DFT results

With HSE06, we obtain for Th4PaO10 (I4/m) a calculated E_gap of 2.14 eV.
With r2SCAN, we obtain for LaCuOS (P4/nmm) a VB1–VB2 splitting of 0.00 eV.
With r2SCAN+U, we obtain for SrCuAtO6 (P312) a modulus of the copper nuclear quadrupole coupling e²Qq/h of 4.64 MHz, a highest ν_NQR(Cu) of 2.32 MHz, an At-site V_zz of 4.41 ×10²¹ V/m², an At quadrupolar asymmetry parameter η_Q of 0.00, an O-site V_zz of 12.6 ×10²¹ V/m² and an O quadrupolar asymmetry parameter η_Q of 0.80.
With HSE06, we obtain for GdNi4RhH7 (F-43m) a calculated E_gap of 0.00 eV.
With HSE06, we obtain for K2HfOsO6 (Fm-3m) a maximum absolute local magnetic moment on Os (atomic-sphere integration) of 0.86 Bohr magnetons.
With r2SCAN, we obtain for YbPdGa2 (Cmcm) (remark: metallic, and in good metals electrons carry most of the heat) a ratio of bulk to shear moduli (K/G) of 2.51, a longitudinal acoustic velocity of 3.82 km/s, a sound velocity v_T (shear mode) of 1.95 km/s, an average sound velocity of 2.18 km/s, a T_D of 246 K and an amorphous limit of the lattice thermal conductivity of 0.62 W/(m·K).
Calculations on Fe2Pd3 (Cmcm) with r2SCAN yield a Fe 3d PDOS at E_F (states/eV/Fe atom) of 0.63 and a Pd 4d PDOS at E_F (states/eV/Pd atom) of 0.21.
With r2SCAN, we obtain for Y2ReC2 (Pnma) a bulk modulus B of 127 GPa.